formula	symmetry	functional	result	experimental value
K₂SrP₆	P6̄m2, no. 187	LAK	density 2.40 g/cm³	-
SrMgTiO₄	Pnma, no. 62	r2SCAN	density 4.35 g/cm³; energy above competing phases 192 meV/atom; cohesive energy 5.92 eV/atom	-
Be7BP3	R3m	r2SCAN	density 2.26 g/cm³; cohesive energy 4.08 eV/atom	-
Rh₃Al	Pm3̄m, no. 221	r2SCAN	density 10.19 g/cm³; energy above competing phases 108 meV/atom; cohesive energy 5.45 eV/atom; states at Fermi level 0.87 per eV per atom	Rh3Al (phase not stated): density 10.089 g/cm³ (X-ray)
La₂Ni₁₂Zn₂Al₃	R32, no. 155	r2SCAN	density 7.73 g/cm³; cohesive energy 4.44 eV/atom; states at Fermi level 0.64 per eV per atom	-
TaVB2	Amm2	PBE	density 10.23 g/cm³; energy above competing phases 28 meV/atom; cohesive energy 7.32 eV/atom; states at Fermi level 0.28 per eV per atom	-
Lu₃RuRhIn₄	P6̄, no. 174	r2SCAN	density 10.29 g/cm³; cohesive energy 4.44 eV/atom; states at Fermi level 0.50 per eV per atom	-
Cs2InGaTe4	I-42m	r2SCAN	density 5.07 g/cm³; energy above competing phases 31 meV/atom; cohesive energy 2.85 eV/atom	-
MnPdAs	P6̄2m, no. 189	r²SCAN+rVV10	density 8.21 g/cm³; energy above competing phases 31 meV/atom; cohesive energy 4.09 eV/atom; states at Fermi level 0.29 per eV per atom	-
ThRhP	P-3m1	r2SCAN	density 10.28 g/cm³; cohesive energy 6.38 eV/atom; states at Fermi level 0.344 per eV per atom	-
CaLa3Ni4O12	P-42m	r2SCAN	density 6.70 g/cm³; energy above competing phases 19 meV/atom; cohesive energy 5.66 eV/atom; states at Fermi level 0.09 per eV per atom	-
Nb₃TeI₇	P6₃mc, no. 186	r²SCAN+rVV10	density 6.06 g/cm³; energy above competing phases -39 meV/atom; cohesive energy 3.68 eV/atom	-